First-principles data

Ag2B2SSe3 (P1) / evGW0@PBEsol / calculated band gap E<sub>g</sub> 2.48 eV
indium gold antimonide (InAu<sub>2</sub>Sb) (P-6m2), (11-20) surface plane, 4.3 Å film / PBEsol / calculated band gap E<sub>g</sub> 0.00 eV
intermetallic RhCo (I4<sub>1</sub>/amd), (001) surface plane, 12.9 Å film / HSE12s / calculated band gap E<sub>g</sub> 0.00 eV
V5W4Ru (P4/mmm), (110) surface, 8.6 Å film / PBEsol / calculated band gap E<sub>g</sub> 0.00 eV
Pd2AgSn4 (R-3m), (10-11) surface, 3.7 Å film / PBEsol / calculated band gap E<sub>g</sub> 0.00 eV
intermetallic TiPt, thin film exposing the (110) face, about 8 Å thick, with Pd for the outermost Pt / HSE06 / calculated band gap E<sub>g</sub> 0.00 eV
As<sub>5</sub>BiSb<sub>2</sub>Te<sub>6</sub> (Pm) / revTPSS / calculated band gap E<sub>g</sub> 0.00 eV
NiAuSn2 (Pmmn), (100) surface, 5.8 Å film / LDA / calculated band gap E<sub>g</sub> 0.00 eV
intermetallic TiCoAl<sub>2</sub> (R3m), (11-20) surface plane, 7.1 Å film / r2SCAN / calculated band gap E<sub>g</sub> 0.00 eV
CdHg<sub>2</sub>STe<sub>2</sub> (Imm2), (100) surface plane, 11.2 Å film / HISS+SOC / calculated band gap E<sub>g</sub> 1.29 eV
intermetallic Sc<sub>5</sub>ZrIn<sub>4</sub> (P4/mmm) / r2SCAN+SOC / calculated band gap E<sub>g</sub> 0.00 eV
thallium mercury selenide (Tl<sub>2</sub>HgSe<sub>2</sub>) (Pbam) / HSE06 / calculated band gap E<sub>g</sub> 1.58 eV
palladium boride (Pd<sub>2</sub>B) (Pnnm), (110) surface plane, 10.4 Å film / HSE06 / calculated band gap E<sub>g</sub> 0.00 eV
intermetallic Au<sub>6</sub>Cu<sub>5</sub> (Immm), (001) surface plane, 11.8 Å film / PBEsol / calculated band gap E<sub>g</sub> 0.00 eV
Fe2CoNi2 (R-3m), (10-11) surface, 4.3 Å film / PBEsol+DMFT / calculated band gap E<sub>g</sub> 0.00 eV
K3Ag2AuAs2 (C2/m) / HSE06 / calculated band gap E<sub>g</sub> 1.67 eV
AgLaO<sub>8</sub>S<sub>2</sub> (P-3m1) / PBEsol / calculated band gap E<sub>g</sub> 3.55 eV
titanium iridium oxide (Ti<sub>3</sub>IrO) (Cmcm), (110) surface plane, 11.4 Å film / HSE12s / calculated band gap E<sub>g</sub> 0.00 eV
intermetallic VRh<sub>3</sub> (P6<sub>3</sub>/mmc), (0001) surface plane, 10.7 Å film / r2SCAN+rVV10 / calculated band gap E<sub>g</sub> 0.00 eV
magnesium silver gallium selenide (Mg<sub>2</sub>AgGaSe<sub>4</sub>) (I-42m), (100) surface plane, 14.9 Å film / HISS / calculated band gap E<sub>g</sub> 2.22 eV
LiLuSTe (P3m1), (11-20) surface plane, 6.1 Å film / HSE06 / calculated band gap E<sub>g</sub> 2.63 eV
tin selenide (Sn<sub>2</sub>Se<sub>3</sub>) (P-3m1), free-standing 2D crystal, 2 layers / r2SCAN+rVV10 / calculated band gap E<sub>g</sub> 0.00 eV
barium magnesium sulfide (BaMgS<sub>2</sub>) (Pnma), (100) surface plane, 3.6 Å film / r2SCAN+SOC / calculated band gap E<sub>g</sub> 2.92 eV
magnesium scandium oxide (MgSc<sub>2</sub>O) (R3m), (11-20) surface plane, 6.4 Å film / r2SCAN+D3(BJ) / calculated band gap E<sub>g</sub> 0.00 eV